- Ruddlesden-Popper Cr2Sr3O7 in #139: PBE calculated electronic band gap 0.00 eV
- KYSiS4 in P21: r2SCAN calculated electronic band gap 3.24 eV
- SnTh3N in #221: r2SCAN calculated electronic band gap 0.00 eV
- gamma-Li3PS4, start: r²SCAN: GW (G0W0 from r2SCAN) calculated electronic band gap 4.92 eV